First-principles data

the 180° domain wall on (010) in polar orthorhombic (Pca21) Hf0.375Zr0.625O2, with the tetragonal pattern reversed and the polar layers in register, which is locally Pbca, one random arrangement of 168 sites by r2SCAN on r2SCAN+rVV10 geometries (remark: not checked against measurements) → domain-wall energy -19 mJ/m²
hydroxylated bixbyite In2O3(111), with 3.4 bridging OH per nm², surface O atom (bonded to 3 In, and to Sn of the adsorbate; 0.6 Å below the adsorbate-free surface's top heavy atom) beside the adsorbed product of the step O-Sn(NMe2)3* + H2O → O-Sn(NMe2)2(OH)* + HNMe2 (earlier: Sn(NMe2)4 binds at O-H and loses NMe2 as HNMe2), coverage 0.56 per nm² by r2SCAN+rVV10 (remark: the product may have lower forms) → distance from O to its nearest bonded In neighbour 2.12 Å, longest O–In bond length 2.33 Å, bond length between surface O and adsorbate Sn 2.18 Å
reaction Ir(C2H4)2(acac)* → Ir(C2H4)2* + acac* on Ir(211) precovered with 7.7 O per nm², 1.82 nm² cell, acac: acetylacetonate by RPBE//rev-vdW-DF2 (remark: the barrier may be too high, as the path starts above the reactants' lowest state; only an estimate, as no saddle converged) → transition-state energy relative to the gas-phase reactant 2.91 eV, change in transition-state energy from the clean surface, with both energies relative to the gas 3.63 eV
β-Si3N4(0001) with respective NH2 and NH surface densities of 6.0 and 6.0 nm⁻², reaction Ta-N-H* + Si2Cl6 → Ta-N-Si(SiCl3)Cl2* + HCl (next cycle's ligand exchange; following N-H* + TaCl5 → N-TaCl4* + HCl and then N-TaCl4* + NH3 → N-TaCl3(NH2)* + HCl and then N-TaCl3(NH2)* + NH3 → N-TaCl2(NH2)2* + HCl and then N-TaCl2(NH2)2* + NH3 → N-TaCl(NH2)3* + HCl and then N-TaCl(NH2)3* + NH3 → N-Ta(NH2)4* + HCl; the grafted Ta is bonded to one NH of the surface; SiCl3 = trichlorosilyl), 1.50 nm² cell by RPBE//r2SCAN+rVV10 (remark: r2SCAN+rVV10 missed its lab check on barriers; a higher saddle may lie on the way) → Ea (from the adsorbed state) 0.83 eV, relative energy of the TS (separated reactants = 0) 0.75 eV
O vacancy near the interface of SiO2 on the polar faces of 4H-SiC, 5.2 Å into the amorphous SiO2 from interface 1, the Si face, (0001), of 4H-SiC against SiO2, total charge +1, reaction: Si-H-Si → Si-Si + H on a nearby anion by r²SCAN (remark: one path at one site in one model; the products have a lower arrangement; not checked against measurements) → reverse reaction barrier 1.40 eV, ΔE = E_final − E_initial 1.07 eV
fluorine-passivated Ge(100)-2×1 surface with one fluorine atom on each dimer atom, etch step (*Ge)2(*GeF)GeF + H(g) → (*Ge)2GeHF + *GeF• (H• breaking the Ge-Ge dimer bond), 1.28 nm² cell by HSE06-D3(BJ)//r2SCAN+rVV10 (remark: its k-points omit Γ, so the gap may be too wide) → calculated electronic gap of the starting thin slab model, counting surface states 1.74 eV, vacuum-aligned HOMO level of the starting slab -7.59 eV, E_LUMO − E_vac of the slab before reaction -5.85 eV, calculated band gap of the thin slab with adsorbed products, including surface states 1.09 eV
monoclinic HfO2 (P21/c), W on Hf's site next to interstitial H, net spin 2 μB at charge +1 and 1 μB at charge 0, in a metastable form at charge +1 by HSE → E(+/0) - E_VBM 3.44 eV, E_CBM - E(+/0) 2.28 eV
non-crystalline In-Zn oxide of metal composition In:Zn = 1:1, O atom (bonded to 1 In and 3 Zn; 2.98 Å from the defect) at an O vacancy (charge 0; the missing O was bonded to 1 In and 2 Zn; nearest metals In at 1.2 Å, Zn at 1.8 Å, Zn at 1.8 Å, In at 3.4 Å and Zn at 3.5 Å) by r²SCAN (remark: such values missed their lab check; a learned potential made the glass) → C_Q(¹⁷O) -1.14 MHz, ηQ 0.56
HCOOH* → HCOO* + H* step on ruthenium(0001) carrying 1.3 preadsorbed 1,3-cyclohexadiene (chd) molecules per nm², 1.59 nm² cell, chd: 1,3-cyclohexadiene by harmonic transition-state theory on rev-vdW-DF2 (remark: this method missed its lab check on clean surfaces' barriers; the search may have missed a lower arrangement of the layer) → log10(kf/s⁻¹) at 200 °C 12.9, log10(kf/s⁻¹) at 300 °C 12.9, log10(kf/s⁻¹) at 400 °C 13.0, log10 of the site-normalized backward rate constant in s⁻¹ at unit coverages, 300 °C 2.4
amorphous In-Ga-Zn oxide (In:Ga:Zn = 1:1:4), O atom (bonded to 4 Zn; 3.11 Å from the defect) at interstitial H (charge -1; as a hydroxyl; nearest metals Zn at 2.3 Å, Zn at 2.5 Å, Zn at 2.5 Å, Zn at 2.6 Å and Zn at 2.9 Å) by r²SCAN (remark: such values missed their lab check; a learned potential made the glass; metals trap two of the electrons, and in HSE06 such forms are almost never as stable as charge +1; includes a lasting rearrangement of the glass) → C_Q(¹⁷O) -1.92 MHz, ηQ 0.51
bond cleavage in CH3CH2I* to yield CH2CH2I* and H* on Mo(110) with an acetylacetonate adlayer of 2.3 ligands nm⁻², 1.75 nm² cell, acac: acetylacetonate by r2SCAN+rVV10//rev-vdW-DF2 (remark: the same calculation in rev-vdW-DF2 missed its lab check on clean surfaces' barriers; the layer has a lower arrangement that the search missed; the path may rise further; only an estimate, as no saddle converged; a reactant or product has no intact minimum; further bonds break past the saddle) → activation energy from the adsorbed reactant 0.18 eV
hexagonal Hf (#194), Mg on a lattice site by optB86b-vdW on r2SCAN geometries (remark: not checked against measurements) → solution energy of Mg relative to bulk Mg 0.29 eV
dissociation of adsorbed CH3CC into CH2CC* and H* on Si-terminated Mo5Si3(110) by r2SCAN+rVV10//rev-vdW-DF2 (remark: the same calculation in rev-vdW-DF2 missed its lab check; the barrier may be too low, as DFT didn't follow the whole path) → activation energy from the adsorbed reactant 1.42 eV
bare h-La2O3(0001), surface O atom (bonded to 3 La, and to Hf of the adsorbate; 0.2 Å above the adsorbate-free surface's top heavy atom) beside intact adsorbed Hf(NMe2)4, coverage 0.83 per nm² by r2SCAN on r2SCAN+rVV10 geometries → Bader charge on O in the ground state -1.38 e
non-crystalline In-Ga oxide of metal composition In:Ga = 1:1, O atom (bonded to 3 In; 2.55 Å from the defect) at an O vacancy holding one H (charge -1; as H on metal; the missing O was bonded to 1 In and 2 Ga; nearest metals Ga at 1.6 Å, Ga at 1.6 Å, In at 2.3 Å, In at 3.4 Å and Ga at 3.6 Å) by HSE06 on r2SCAN geometries (remark: such values missed their lab check; a learned potential made the glass; metals trap two of the electrons, and in HSE06 such forms are almost never as stable as charge +1) → C_Q(¹⁷O) 3.76 MHz
the aqueous reaction NH2OH + GeH2(OH)(GeH3) → GeH2(OH)(ONH2) + GeH4, undissociated molecules at 1 mol/L in pure water, no explicit solvent by LC-ωPBE-D3(BJ)/SMD//B3LYP-D4 (remark: checked against only a few measurements) → ΔG at 25 °C -5.7 kJ/mol
AlN(10-10) surface with each top-layer Al capped by one NH2 and each top-layer N by one H, band of the N-C stretch of CH3 bonded to N (mixed with the N-C stretch of CH2 bonded to C and N; C-C stretch of CH3 bonded to C; the highest in wavenumber of 3 such; one mode per cell) at the reacting site after the step N-H* + Hf(NEtMe)4 → N-Hf(NEtMe)3* + HNEtMe, 0.9 nm² cell by r2SCAN+rVV10 (remark: noisy force constants; the product may have lower forms) → k∥ (Cartesian, interatomic, along the bond) 19.6 eV/Å², relative contribution of the named vibration to the band 46 %
clean InP(110), etch step *In + *PH2 + HF(g) → *In-F + PH3(g) (HF turning PH2 into PH3; once the site has reacted with 2 HF), 1.47 nm² cell by RPBE//r2SCAN+rVV10 (remark: not checked against measurements; a better way to the gas may need less) → energy required to desorb the volatile reaction product 0.57 eV
Al0.25Ga0.75N(0001) with an overlayer of Al2O3, Ga atom (bonded to 3 N at 1.92 to 1.95 Å and 1 S at 2.26 Å; bonded to the added S; 1.7 Å into the Al0.25Ga0.75N from the interface at the N face (000-1) of Al0.25Ga0.75N) at an N dangling bond (backed by two Ga and one Al) with S in place of the N (charge 0; 0.6 Å into the Al0.25Ga0.75N from the interface at the N face (000-1) of Al0.25Ga0.75N) in a stack by r2SCAN ΔSCF on HSE06 geometries (remark: atoms' shifts narrowly missed their lab check; one small model of the interface; the glass has partly ordered) → defect-induced shift in the Ga 2p binding energy of the same atom 0.07 eV
tetragonal HfSiO4 (#141), Ru substitutional on Si by r²SCAN (remark: the spin is unsure) → μ_Ru in the PAW sphere at defect charge state q = +2 1.09 μ_B, μ_Ru in the PAW sphere at defect charge state q = -1 0.78 μ_B, μ_Ru in the PAW sphere at defect charge state q = -3 0.90 μ_B
fivefold site of GaF3(01-12), reaction Ga* + 3 F* + H2(g) → Ga vacancy + GaHF2(g) + HF(g) at a top Ga atom (originally bonded to 5 F), 2.01 nm² cell by rev-vdW-DF2//r2SCAN+rVV10 (remark: r2SCAN+rVV10 missed its lab check on which materials etch) → total reaction energy per atom removed 3.99 eV
a-InGaZnO (In:Ga:Zn = 2:1:2), O atom (bonded to 1 In and 2 Zn; to 1 In, 1 Ga and 2 Zn without the defect; 2.60 Å from the defect) at interstitial H (charge +1; as a hydroxyl; nearest metals Zn at 2.3 Å, Ga at 2.5 Å, Zn at 2.5 Å, In at 2.7 Å and Ga at 2.9 Å) by LAK on r2SCAN geometries (remark: such values missed their lab check; a learned potential made the glass) → C_Q(¹⁷O) -2.59 MHz
hydrogen diffusion in bulk body-centered cubic niobium by RPBE (remark: the same calculation in r2SCAN missed its lab check) → Qd, including any defect formation 0.15 eV
SiO2 on Si0.75Ge0.25(001) pseudomorphic to Si, O atom (bonded to 2 Si at 1.59 to 1.70 Å with an angle of 161°; 2.4 Å from the defect's centre; 0.4 Å into the Si0.75Ge0.25 from the interface) at a Ge vacancy (charge 0; 2.1 Å into the Si0.75Ge0.25 from the interface) in a stack by HSE (remark: one small model of the interface; the alloy is an ordered stand-in) → IAO partial charge on O in the ground state -0.94 e